DFT results

hexagonal VSeS (P-6m2, hexagonal) by LDA -> net magnetization 0.18 Bohr magnetons per atom
hexagonal Mn6SnBi (P-6m2, hexagonal) by PBEsol -> net magnetization 1.31 Bohr magnetons per atom
tetragonal Bi2FeAlO6 (P4/mmm, tetragonal), P = 8 GPa by HSE06 (remark: doubtful) -> net magnetization 0.10 Bohr magnetons per atom
Ba2CuNi2O5 (Cmmm) by r2SCAN -> net magnetization 0.00 Bohr magnetons per atom